{"compound": "H_i defect in amorphous In-Ga-Zn oxide, cation ratio In:Ga:Zn = 4:2:3", "method": "HISS", "remark": "a learned potential made the glass; leaves out levels buried in the valence band", "standard deviation over sites of the filled Kohn-Sham level of H (charge -1) [eV]": 0.25}
{"compound": "interstitial H in loosely packed, low-density amorphous InGaZnO4 (5.53 g/cm³)", "method": "HISS", "remark": "a learned potential made the glass; leaves out levels buried in the valence band", "standard deviation over sites of the filled Kohn-Sham level of H (charge -1) [eV]": 0.24}
{"compound": "interstitial H in amorphous In-Ga oxide (In:Ga = 1:5)", "method": "DFT-r2SCAN", "remark": "a learned potential made the glass; probably too shallow; leaves out levels buried in the valence band", "standard deviation over sites of the filled Kohn-Sham level of H (charge -1) [eV]": 0.19}
{"compound": "interstitial H in amorphous In-Ga-Zn oxide (In:Ga:Zn = 5:1:6)", "method": "HISS", "remark": "a learned potential made the glass; leaves out levels buried in the valence band", "standard deviation over sites of the filled Kohn-Sham level of H (charge -1) [eV]": 0.15}
{"compound": "hydrogen interstitial defect in a-In-Zn-O, In/Zn = 1/1", "method": "HSE06 (relaxed in HSE06)", "remark": "a learned potential made the glass; probably too shallow; leaves out levels buried in the valence band; some of its traps are shallow in r2SCAN, and may ionise in a larger cell", "standard deviation over sites of the filled Kohn-Sham level of H (charge -1) [eV]": 0.18}
{"compound": "interstitial H in amorphous In-Ga oxide (In:Ga = 3:1)", "method": "DFT-HSE06", "remark": "a learned potential made the glass; probably too shallow; leaves out levels buried in the valence band; some of its traps are shallow in r2SCAN, and may ionise in a larger cell", "standard deviation over sites of the filled Kohn-Sham level of H (charge -1) [eV]": 0.26}
{"compound": "interstitial H in amorphous In-Ga-Zn oxide (In:Ga:Zn = 5:1:3)", "method": "DFT-HSE06", "remark": "a learned potential made the glass; probably too shallow; leaves out levels buried in the valence band", "standard deviation over sites of the filled Kohn-Sham level of H (charge -1) [eV]": 0.22}
{"compound": "H_i in a-Ga2O3", "method": "HSE06 (relaxed in HSE06)", "remark": "a learned potential made the glass; probably too shallow; leaves out levels buried in the valence band", "standard deviation over sites of the filled Kohn-Sham level of H (charge -1) [eV]": 0.25}
{"compound": "interstitial H in amorphous Ga-Zn oxide (Ga:Zn = 5:1)", "method": "HISS", "remark": "a learned potential made the glass; leaves out levels buried in the valence band", "standard deviation over sites of the filled Kohn-Sham level of H (charge -1) [eV]": 0.21}
{"compound": "H_i defect in amorphous In-Ga-Zn oxide, cation ratio In:Ga:Zn = 1:4:1", "method": "DD-PBE0", "remark": "a learned potential made the glass; leaves out levels buried in the valence band", "standard deviation over sites of the filled Kohn-Sham level of H (charge -1) [eV]": 0.26}
{"compound": "hydrogen interstitial defect in a-In-Ga-O, In/Ga = 1/2", "method": "DFT-r2SCAN", "remark": "a learned potential made the glass; probably too shallow; leaves out levels buried in the valence band", "standard deviation over sites of the filled Kohn-Sham level of H (charge -1) [eV]": 0.15}